First-principles data

Q: What does PBEsol give for an ordered Ge0.25Si0.75(001) slab [P2/m, No. 10] (H-terminated 6.7 Å slab)?
A: The film thickness t between the outermost non-hydrogen atom centers is 4.385 Å and the shortest distance between non-H atoms is 2.335 Å.

Q: What does PBEsol give for a hexagonal-diamond germanium(10-10) slab (H-terminated 6.9 Å slab)?
A: The film thickness t between the outermost non-hydrogen atom centers is 4.519 Å and the shortest distance between non-H atoms is 2.438 Å.

Task: estimate the PBE result for the (10-10) surface of SiGe [R-3m] (6.9 Å film, hydrogen-capped).
Answer: film thickness t between the outermost non-hydrogen atom centers 5.767 Å and shortest distance between non-H atoms 2.360 Å

Task: estimate the PBE result for a Si3GeSn2(100) slab [Imm2, No. 44] (H-terminated 8.3 Å slab).
Answer: film thickness t between the outermost non-hydrogen atom centers 6.361 Å and shortest distance between non-H atoms 2.357 Å